Relaxed structures from a DFT study of a Si dangling bond (backed by three Si, a centre of the Pb family) near the interface of SiO2 on Si0.75Ge0.25(110) strained to Si

They can include metastable forms and reference structures, such as a clean host or a free molecule. Learned potentials proposed many of the starting structures, and made any amorphous part.

A reaction's end (Ge24H8O74Si128), relaxed in HSE06:
234
Lattice="10.8886 0 0 0 11.5491 0 -0.1192 0.8476 31.2664" pbc="T T T"
Si 1.497 0.325 0.642
Si 1.51 4.099 0.554
Si 7.964 6.087 0.638
Si 7.932 2.173 0.656
Si 2.862 6.044 0.683
Si 1.466 7.906 0.665
Si 2.728 9.886 0.729
Si 2.899 2.208 0.792
Si 8.063 9.945 0.809
Si 6.628 0.229 0.867
Si 6.683 4.145 0.852
Si 6.707 8.042 0.85
Si -0.001 0.31 2.516
Si 9.495 2.211 2.471
Si 0.016 4.129 2.461
Si 9.491 6.03 2.471
Ge 0.011 7.957 2.579
Si 9.536 9.933 2.62
Si 4.024 6.053 2.719
Si 3.988 9.912 2.712
Si 5.345 0.254 2.796
Si 4.049 2.188 2.801
Ge 5.403 4.132 2.827
Ge 5.391 8 2.804
Si 1.232 0.276 4.549
Si 8.158 2.2 4.472
Si 1.281 4.169 4.492
Si 8.2 6.05 4.499
Si 6.783 0.297 4.625
Si 2.664 6.054 4.607
Si 1.295 7.949 4.618
Ge 2.64 9.909 4.649
Ge 8.183 9.91 4.604
Ge 2.607 2.206 4.652
Si 6.858 4.137 4.672
Si 6.824 7.95 4.679
Si 10.847 0.249 6.513
Ge 9.463 2.175 6.484
Ge -0.024 4.157 6.497
Si 4.079 6.049 6.505
Si 9.494 6.096 6.467
Si 5.456 0.263 6.565
Ge 4.074 2.215 6.596
Si 5.468 4.152 6.563
Si 5.431 7.977 6.574
Si 10.859 7.986 6.555
Si 4.081 9.904 6.571
Si 9.509 9.895 6.582
Ge 8.12 6.069 8.424
Ge 1.342 0.273 8.472
Si 6.789 0.271 8.492
Si 2.698 2.228 8.535
Si 8.121 2.196 8.469
Si 1.331 4.113 8.482
Si 6.771 4.108 8.498
Ge 2.713 6.057 8.473
Si 1.334 8.004 8.479
Si 6.745 8.014 8.526
Si 2.736 9.879 8.505
Si 8.143 9.904 8.496
Si 9.484 2.193 10.391
Si -0.016 4.09 10.409
Si 4.074 6.094 10.429
Ge 9.542 6.069 10.399
Si 0.016 8.029 10.432
Si 9.509 9.907 10.411
Si -0.039 11.826 10.436
Ge 5.4 11.82 10.445
Si 4.007 2.209 10.467
Ge 5.413 4.131 10.464
Si 5.427 7.994 10.478
Si 4.032 9.866 10.471
Si 8.127 2.199 12.315
Si 1.318 4.107 12.347
Si 2.676 2.194 12.394
Si 6.777 4.099 12.419
Ge 2.674 6.072 12.351
Ge 8.13 6.059 12.385
Si 1.306 8.03 12.406
Si 6.737 7.998 12.435
Si 2.708 9.907 12.418
Ge 8.155 9.907 12.382
Si 1.346 11.81 12.351
Si 6.769 11.844 12.401
Ge 9.517 2.224 14.241
Si 4.052 2.18 14.303
Si 5.426 4.076 14.343
Si 0.007 4.157 14.287
Ge 4.094 6.068 14.335
Si 9.531 6.069 14.305
Si -0.035 7.989 14.348
Ge 0.015 11.789 14.335
Si 5.418 11.836 14.326
Si 5.418 8.039 14.393
Si 4.03 9.93 14.389
Si 9.483 9.873 14.366
Si 1.439 4.101 16.154
Ge 8.079 6.056 16.194
Si 8.072 9.917 16.245
Si 6.77 11.848 16.248
Si 2.774 2.179 16.26
Ge 8.241 2.202 16.283
Si 6.752 4.083 16.274
Si 2.704 6.044 16.262
Si 1.351 11.859 16.323
Ge 1.291 7.985 16.36
Si 6.697 8.026 16.376
Si 2.703 9.932 16.372
Si 0.182 4.206 18.082
Si 9.506 5.947 18.064
Si 4.121 2.193 18.203
Si 5.431 4.136 18.233
Si 4.032 6.016 18.18
Si 9.393 9.969 18.157
Si -0.048 11.802 18.234
Si 5.458 11.81 18.197
Si 9.665 2.332 18.252
Si 5.296 7.961 18.348
Si 10.653 7.981 18.255
Si 4.01 9.988 18.362
O 8.448 2.785 19.261
H 3.2 2.169 19.378
O 8.579 5.522 19.36
O 1.102 4.38 19.47
O 8.516 10.118 19.546
O 6.416 11.726 19.532
O 6.32 4.204 19.625
O 3.138 6.04 19.564
O 0.861 11.535 19.597
O 6.089 7.687 19.784
O 3.156 10.287 19.757
Si 7.908 4.156 19.924
Si 1.955 5.386 20.425
Si 0.289 7.936 20.532
Si 7.414 10.863 20.456
H 0.527 2.937 20.635
Si 1.799 10.635 20.575
H 0.305 1.427 20.688
O 10.745 2.269 20.81
O 1.026 6.564 21.007
O 1.12 9.243 21.005
H 9.867 7.982 21.203
Si 6.113 8.189 21.316
O 6.649 9.713 21.295
O 8.279 4.111 21.47
O 8.078 11.893 21.504
O 2.524 4.532 21.659
O 1.927 11.499 21.926
O 4.638 8.21 21.997
O 6.995 7.217 22.283
O 3.066 2.118 22.563
O 4.959 3.961 22.568
Si 3.364 3.695 22.732
Si 8.729 4.587 22.925
Si 7.715 0.828 23.001
O 6.618 2.004 23.02
O 9.184 6.15 22.989
Si 2.08 0.988 23.161
O 9.963 3.72 23.47
Si 8.109 7.264 23.477
Si 6.091 3.407 23.598
Si 4.462 8.331 23.602
O 0.729 1.681 23.71
O 8.43 8.855 23.651
O 9.05 1.262 23.766
O 7.368 4.378 23.799
O 7.035 11.153 23.774
O 3.226 9.28 23.969
Si 10.211 2.289 24.183
O 4.117 6.866 24.217
O 5.839 8.911 24.237
O 2.948 4.06 24.26
Si 7.245 9.703 24.401
O 2.729 11.77 24.433
H 0.395 9.23 24.838
O 0.819 10.087 24.819
O 5.348 3.275 25.04
O 7.847 6.843 25.04
Si 2.416 10.27 24.96
Si 3.903 3.803 25.553
O 10.101 2.534 25.79
Si 3.613 6.7 25.75
O 2.011 6.958 25.865
O 7.607 9.92 25.959
O 10.298 7.153 26.137
O 9.07 4.886 26.348
O 4.01 5.236 26.305
Si 8.816 6.478 26.288
O 3.263 2.693 26.516
O 2.896 10.026 26.491
H 6.683 12.255 26.465
O 4.379 7.842 26.582
Si 0.812 7.043 26.943
Si 9.464 3.445 26.962
Si 6.789 10.891 26.981
O 5.333 10.267 27.189
Si 4.092 9.273 27.279
O 8.135 7.043 27.636
O 8.137 2.812 27.652
O 1.395 1.316 27.815
Si 2.664 2.297 27.949
O 0.886 5.781 27.917
O 1.013 8.322 27.892
O 10.492 3.599 28.205
O 7.507 10.895 28.426
O 9.888 12.04 28.573
O 2.187 3.646 28.709
O 9.699 9.444 28.732
O 3.764 1.516 28.843
Si 0.803 4.471 28.829
O 3.87 8.889 28.839
O 7.393 4.968 28.945
Si 7.466 3.372 29.015
Si 7.431 6.564 29.002
Si 0.56 12.132 28.981
O 5.944 2.865 29.108
O 5.925 7.152 29.092
Si 0.372 9.196 29.071
O 1.131 10.624 29.143
Si 8.946 10.828 29.101
Si 4.808 2.087 29.933
Si 4.769 7.996 29.853
O 8.316 2.934 30.335
O 8.315 6.997 30.301
O 0.681 1.332 30.412
O 0.564 4.857 30.381
O 0.497 8.526 30.532
O 3.78 6.996 30.659
O 8.84 10.919 30.703
O 5.516 0.928 30.804
O 3.99 3.063 30.928
O 5.513 9.004 30.869
H 3.56 10.754 30.862
H 5.584 5.032 31.007

A reaction's end (Ge24H8O74Si128), relaxed in HSE06:
234
Lattice="10.8886 0 0 0 11.5491 0 -0.1192 0.8476 31.2664" pbc="T T T"
Si 1.514 4.115 0.545
Si 1.5 0.339 0.632
Si 7.936 2.185 0.647
Si 7.968 6.1 0.632
Si 2.867 6.059 0.673
Si 1.469 7.921 0.656
Si 2.732 9.9 0.717
Si 2.902 2.222 0.779
Si 6.687 4.157 0.843
Si 6.711 8.055 0.842
Si 8.067 9.959 0.801
Si 6.631 0.242 0.857
Si 0.004 0.323 2.507
Si 9.5 2.223 2.46
Si 0.02 4.142 2.451
Si 9.496 6.043 2.462
Ge 0.016 7.97 2.57
Si 9.541 9.946 2.61
Si 4.029 6.067 2.708
Si 3.992 9.925 2.7
Si 5.349 0.268 2.784
Si 4.052 2.201 2.788
Ge 5.406 4.145 2.815
Ge 5.396 8.014 2.795
Si 1.237 0.288 4.538
Si 8.163 2.212 4.461
Si 1.286 4.181 4.48
Si 8.205 6.062 4.488
Si 6.789 0.309 4.611
Ge 2.612 2.219 4.639
Si 2.669 6.066 4.596
Si 1.301 7.961 4.607
Ge 2.645 9.921 4.637
Ge 8.188 9.923 4.593
Si 6.864 4.149 4.659
Si 6.83 7.963 4.668
Si 10.852 0.261 6.502
Ge 9.469 2.187 6.472
Ge -0.018 4.17 6.484
Si 5.474 4.163 6.547
Si 4.086 6.061 6.492
Si 9.5 6.108 6.455
Si -0.024 7.998 6.542
Si 5.462 0.275 6.55
Ge 4.081 2.226 6.579
Si 5.437 7.989 6.562
Si 4.088 9.916 6.557
Si 9.515 9.906 6.57
Ge 8.125 6.081 8.41
Ge 1.35 0.283 8.46
Si 6.795 0.282 8.476
Si 2.705 2.239 8.517
Si 8.127 2.206 8.456
Si 1.339 4.124 8.467
Si 6.777 4.119 8.481
Ge 2.721 6.068 8.459
Si 1.342 8.015 8.463
Si 6.75 8.025 8.513
Si 2.744 9.89 8.49
Si 8.148 9.915 8.484
Si -0.031 0.286 10.424
Si 4.014 2.218 10.446
Si 9.493 2.203 10.376
Si -0.009 4.101 10.392
Ge 5.419 4.141 10.445
Si 4.081 6.105 10.415
Ge 9.551 6.081 10.382
Si 0.024 8.039 10.415
Si 9.518 9.916 10.396
Ge 5.408 11.83 10.428
Si 5.434 8.004 10.467
Si 4.039 9.877 10.457
Si 8.139 2.208 12.302
Si 1.322 4.117 12.33
Ge 2.677 6.083 12.335
Si 1.349 11.819 12.342
Si 2.679 2.203 12.367
Si 6.792 4.11 12.393
Ge 8.143 6.071 12.369
Si 1.31 8.041 12.39
Si 6.75 8.009 12.421
Si 2.713 9.915 12.402
Ge 8.17 9.915 12.37
Si 6.784 11.851 12.38
Ge 9.528 2.232 14.232
Si 4.068 2.189 14.26
Si 5.433 4.089 14.303
Si 0.016 4.168 14.275
Ge 4.106 6.082 14.311
Si 9.54 6.08 14.292
Si -0.022 7.999 14.336
Ge 0.025 11.795 14.335
Si 5.422 11.842 14.292
Si 5.434 8.048 14.379
Si 4.041 9.935 14.369
Si 9.488 9.881 14.363
Si 1.476 4.107 16.121
Si 2.81 2.182 16.221
Ge 8.202 2.207 16.248
Si 6.742 4.104 16.238
Si 2.736 6.049 16.247
Ge 8.091 6.065 16.186
Si 8.065 9.924 16.238
Si 6.746 11.846 16.226
Ge 1.318 7.99 16.34
Si 1.376 11.87 16.315
Si 6.694 8.029 16.377
Si 2.724 9.941 16.355
Si 0.21 4.203 18.039
Si 9.543 5.956 18.043
Si 9.41 9.993 18.132
Si 4.115 2.188 18.201
Si 9.677 2.341 18.152
Si 5.453 4.118 18.21
Si 4.046 6.002 18.185
Si 10.668 8.004 18.219
Si -0.029 11.823 18.225
Si 5.459 11.807 18.194
Si 5.286 7.962 18.355
Si 3.996 9.993 18.369
O 8.632 5.516 19.347
O 8.656 2.772 19.371
O 1.122 4.29 19.449
O 3.102 2.083 19.499
O 3.116 5.998 19.544
O 8.577 10.138 19.549
O 6.476 11.723 19.484
H 2.376 2.715 19.565
O 6.412 4.127 19.558
O 0.798 11.555 19.616
O 3.099 10.287 19.728
O 6.092 7.682 19.785
Si 7.984 4.143 19.916
Si 1.924 5.352 20.405
Si 7.454 10.874 20.441
Si 0.277 7.946 20.499
Si 1.756 10.664 20.567
O 0.98 6.539 20.938
O 1.1 9.248 20.994
H 9.848 7.976 21.159
Si 6.131 8.2 21.311
O 6.697 9.711 21.269
O 8.278 4.142 21.477
O 8.077 11.918 21.503
O 2.496 4.542 21.666
H 4.724 12.02 21.832
H 4.801 11.286 21.906
O 1.911 11.485 21.939
O 4.656 8.249 21.994
O 7.002 7.227 22.286
O 3.045 2.132 22.605
O 4.938 3.975 22.561
Si 3.342 3.708 22.736
Si 8.717 4.614 22.934
Si 7.694 0.843 22.999
O 6.613 2.032 23.013
O 9.19 6.169 23.006
Si 2.051 0.989 23.152
O 9.944 3.722 23.456
Si 8.111 7.286 23.483
O 0.68 1.693 23.644
Si 6.075 3.432 23.591
Si 4.468 8.357 23.599
O 8.434 8.876 23.654
O 9.019 1.277 23.783
O 7.35 4.407 23.796
O 7.019 11.166 23.767
O 3.238 9.313 23.967
Si 10.19 2.298 24.185
O 4.116 6.891 24.206
O 5.847 8.921 24.243
O 2.938 4.099 24.263
Si 7.246 9.722 24.403
O 2.663 11.789 24.453
H 0.41 9.174 24.805
O 0.806 10.044 24.825
O 5.336 3.295 25.033
O 7.846 6.865 25.045
Si 2.398 10.275 24.961
Si 3.895 3.83 25.549
Si 3.616 6.723 25.741
O 10.109 2.549 25.789
O 2.015 6.983 25.856
O 7.609 9.949 25.958
O 10.303 7.166 26.13
O 9.072 4.9 26.338
O 4.013 5.261 26.302
Si 8.821 6.494 26.286
H 6.681 0.732 26.467
O 3.255 2.718 26.512
O 2.888 10.039 26.491
O 4.384 7.864 26.573
Si 0.817 7.058 26.936
Si 9.467 3.462 26.959
Si 6.785 10.916 26.979
O 5.329 10.291 27.181
Si 4.091 9.293 27.272
O 8.139 2.827 27.643
O 8.146 7.057 27.637
O 1.394 1.331 27.808
Si 2.663 2.312 27.944
O 0.897 5.791 27.903
O 1.012 8.332 27.893
O 10.492 3.618 28.202
O 7.503 10.915 28.425
O 9.887 12.055 28.564
O 2.186 3.657 28.712
O 9.696 9.46 28.724
O 3.766 1.529 28.833
Si 0.806 4.488 28.824
O 3.874 8.905 28.833
O 7.395 4.981 28.938
Si 7.468 3.386 29.007
Si 7.436 6.577 28.998
Si 0.559 12.146 28.974
O 5.946 2.879 29.097
O 5.93 7.167 29.085
Si 0.369 9.211 29.065
O 1.128 10.638 29.137
Si 8.945 10.844 29.094
Si 4.773 8.011 29.845
Si 4.81 2.1 29.922
O 8.319 2.946 30.325
O 8.321 7.009 30.297
O 0.68 1.346 30.404
O 0.565 4.88 30.373
O 0.493 8.543 30.527
O 3.785 7.01 30.649
O 8.845 10.934 30.696
O 5.52 0.941 30.793
H 3.563 10.768 30.849
O 3.995 3.076 30.919
O 5.518 9.018 30.862
H 5.59 5.046 30.996
